Calculated properties

Heusler Co<sub>2</sub>MnSi [Fm-3m, no. 225], Cd substitutional on Mn, 25% Cd | HSE06 hybrid DFT | density of states within about 0.4 eV of the Fermi level: 0.303 states/eV per atom | spin polarisation near the Fermi level: 0.33 % | net spin moment of the cell: 20.76 μB | largest spin moment on one atom: 3.736 μB
Au<sub>2</sub>Pd<sub>5</sub>Zn<sub>2</sub> [C2/m, no. 12], neutral Pd vacancy (next to 2 Au, 6 Pd and 4 Zn), 36-atom cell | DFT (PBEsol) | density of states within about 0.4 eV of the Fermi level: 0.502 states/eV per atom
AlC<sub>3</sub>Ti<sub>2</sub>W<sub>2</sub> [P-6m2, no. 187] | r2SCAN meta-GGA | density of states within about 0.4 eV of the Fermi level: 0.495 states/eV per atom
CrHf<sub>2</sub>Mn<sub>3</sub> [R-3m, no. 166], Fe substitutional on Mn, 1 in 12 | DFT (PBEsol) | density of states within about 0.4 eV of the Fermi level: 0.984 states/eV per atom | spin polarisation near the Fermi level: 19.36 % | net spin moment of the cell: 8.624 μB | largest spin moment on one atom: 1.262 μB
CuGe<sub>4</sub>Pt<sub>3</sub>Y<sub>2</sub> [P-4m2, no. 115] | DFT (PBEsol) | density of states within about 0.4 eV of the Fermi level: 0.427 states/eV per atom
Ag<sub>3</sub>In<sub>4</sub>Sn [P3m1, no. 156], neutral antisite In on the Sn sublattice, 32-atom cell | DFT (PBEsol) (remark: doubtful) | density of states within about 0.4 eV of the Fermi level: 0.355 states/eV per atom
AlSr [Cmcm, no. 63], neutral antisite Al on the Sr sublattice, 32-atom cell | DFT (PBEsol) | density of states within about 0.4 eV of the Fermi level: 0.692 states/eV per atom
Ni<sub>15</sub>PdPt<sub>16</sub> [I4/mmm, no. 139] | DFT (PBEsol) | density of states within about 0.4 eV of the Fermi level: 1.507 states/eV per atom | spin polarisation near the Fermi level: -32.57 % | largest spin moment on one atom: 0.738 μB